Formula & Symmetry & Case & Functional & Remark & Result & lab value \\
\hline
stannite copper zinc germanium sulfide & - & +1% uniaxial strain along [001] & HSE06 & - & mean transverse normal strain -0.524 % & - \\
orthorhombic Ga₂PbSe₂Te₂ & Cccm, no. 66 & - & HSE06 & - & formation energy from the elements -0.55 eV/atom & - \\
tetragonal TiSnSe₄ & P-42c, no. 112 & at 1.5 GPa & r²SCAN & - & lattice parameter a 5.638 Å; unit-cell parameter c 10.61 Å; calculated density 4.751 g/cc; mean distance to the closest neighbouring atom 2.418 Å; minimum first-shell coordination distance d_min of Se 2.394 Å; maximum first-shell Se–neighbour separation r_max 2.540 Å & - \\
orthorhombic AuGdOS & Cmme, no. 67 & - & HSE06 & - & largest local magnetic moment (spin contribution) 6.849 Bohr magnetons & - \\
orthorhombic Cu₄Ni₃Ru & Cmm2, no. 35 & +1.12% shear strain between [010] and [100] & r²SCAN & - & density of electronic states g(E) within roughly 0.2 eV on either side of the Fermi level 0.923 states/eV per atom; spin polarization near the Fermi level -49.06 %; largest local magnetic moment (spin contribution) 1.046 Bohr magnetons & - \\
trigonal Al₂CdGeO₆ & P-3m1, no. 164 & - & RPA@r2SCAN & - & formation energy from the elements -2.25 eV/atom & - \\
orthorhombic Co₄Nb₃Ge₄ & Immm, no. 71 & on the lattice of Hf3Co4Ge4 & optB86b-vdW & - & density of electronic states g(E) within roughly 0.4 eV on either side of the Fermi level 0.780 states/eV per atom & - \\
trigonal RuK₂F₆ & P-3m1, no. 164 & - & PBEsol & - & 589 nm reflectivity 7.333 %; refractive index n (λ = 589 nm) 1.743; optical extinction coefficient at a wavelength of 589 nm 0.001; refractive index n (λ = 193 nm) 2.267; optical extinction coefficient at a wavelength of 193 nm 0.500 & - \\
orthorhombic Cu₂RuTa & Pmmn, no. 59 & - & r²SCAN & - & formation energy from the elements -0.08 eV/atom & - \\
cubic Ta₂BaKO₆ & Fm-3m, no. 225 & - & r²SCAN & - & Voigt-Reuss-Hill Poisson ratio ν_VRH 0.257; vL (polycrystal) 6.740 km/s; isotropic aggregate VS 3.855 km/s; Debye temperature (elastic) 538.9 K & - \\
monoclinic CuNi₃Ir₃ & Cm, no. 8 & - & HSE12s & - & density of electronic states g(E) within roughly 0.2 eV on either side of the Fermi level 0.751 states/eV per atom & - \\
rhombohedral nickel(II) oxide & R-3m, no. 166 & -0.75% uniaxial strain along [1-100] & HSE06 & - & largest local magnetic moment (spin contribution) 1.665 Bohr magnetons & unstrained NiO (NaCl type, rhombohedrally distorted, R-3m): ordered moment = 1.8 μB (for Ni) \\
triclinic C₂₀H₄₆N₂O₂Zn₂ & P-1, no. 2 & - & HSE06+D3 & - & calculated smallest direct gap 5.370 eV & - \\
triclinic SnPbTe₂ & P-1, no. 2 & P-1 order & PBEsol & - & formation energy from the elements -0.32 eV/atom & - \\
trigonal Ga₂CuNi₃Hf₂ & P3m1, no. 156 & +1.5% uniaxial strain along [0001] & PBEsol & - & density of electronic states g(E) within roughly 0.2 eV on either side of the Fermi level 0.459 states/eV per atom; energy relative to the unstrained structure 2.258 meV/atom; σ (uniaxial, tension positive) 3.399 GPa & - \\
Zr4AlN5 & R-3m & - & MACE-MPA-0 (machine-learned potential) & without LO-TO splitting & highest-frequency Γ mode without LO–TO splitting 604 1/cm & - \\
monoclinic Ti₃PbO₇ & P2₁/m, no. 11 & +3% uniaxial strain along [010] & GFN1-xTB (tight binding) & - & calculated smallest direct gap 1.564 eV & - \\
monoclinic C₁₂H₃₂N₂S₉ & C2, no. 5 & - & r2SCAN+D3(BJ) & without LO-TO splitting & highest-frequency Γ mode without LO–TO splitting 3400 1/cm & - \\
tetragonal Al₄PAsSb₂ & I-42m, no. 121 & - & PBEsol & - & effective mass of electrons 0.31 mₑ & - \\
tetragonal ReLaRb₂N₄ & I-4, no. 82 & - & PET-OMat-S (machine-learned potential) & doubtful: it relaxed to a cell whose proportions differ from the given one's by over 8% & average volume per atom 22.6 Å³ per atom & - \\
CaIn2Te4 & I422 & - & revTPSS & - & hole effective mass (harmonic mean over directions) 0.269 mₑ & - \\
monoclinic AlFeO₄ & P2₁/c, no. 14 & on the lattice of RuAlO4 & r²SCAN & - & density of electronic states g(E) within roughly 0.4 eV on either side of the Fermi level 0.182 states/eV per atom; spin polarization near the Fermi level -21.12 %; largest local magnetic moment (spin contribution) 2.483 Bohr magnetons & - \\
triclinic PdZrHfS₆ & P1, no. 1 & -1% biaxial strain in the (010) plane & r2SCAN+D3(BJ) & - & energy relative to the unstrained structure 2.209 meV/atom; mean in-plane stress (negative in compression) -1.728 GPa & - \\
monoclinic Pt₃MnSe₈ & C2/m, no. 12 & - & optB88-vdW & - & density of electronic states g(E) within roughly 0.4 eV on either side of the Fermi level 0.332 states/eV per atom; spin polarization near the Fermi level -12.00 %; largest local magnetic moment (spin contribution) 3.224 Bohr magnetons & - \\
orthorhombic ordered Cd₀.₇₅Hg₀.₂₅Te & Pmm2, no. 25 & - & LDA & doubtful: it includes the strain energy of another functional's geometry & formation energy from the elements -0.16 eV/atom & - \\
orthorhombic Co₂RhIrTa₄ & Amm2, no. 38 & on the lattice of Zr4IrRhCo2 & HISS & - & density of electronic states g(E) within roughly 0.2 eV on either side of the Fermi level 0.393 states/eV per atom; spin polarization near the Fermi level 36.70 %; largest local magnetic moment (spin contribution) 1.947 Bohr magnetons & - \\
tetragonal Al₂AgS₄ & P-42m, no. 111 & - & r²SCAN & - & average volume per atom 22.0 Å³ per atom & - \\
trigonal Bi₂K₂RbNa₃ & P3m1, no. 156 & - & r²SCAN & - & calculated smallest direct gap 0.268 eV & - \\
orthorhombic Cd₃Pt₃La₂ & Amm2, no. 38 & - & MACE-MPA-0 (machine-learned potential) & - & softest optical mode frequency at q = 0 (negative if unstable) 49.80 1/cm & - \\
monoclinic ScBN₂ & P2₁/m, no. 11 & - & HSE06+D3(BJ) & - & density of electronic states g(E) within roughly 0.2 eV on either side of the Fermi level 0.159 states/eV per atom & - \\
tetragonal AlIr₄Ti₅ & P4/mmm, no. 123 & - & PBEsol & - & average volume per atom 14.9 Å³ per atom & - \\
trigonal NiLaO₆Cl & P312, no. 149 & - & HSE06 & not the ground state & total magnetic moment per atom 0.22 μB/atom & - \\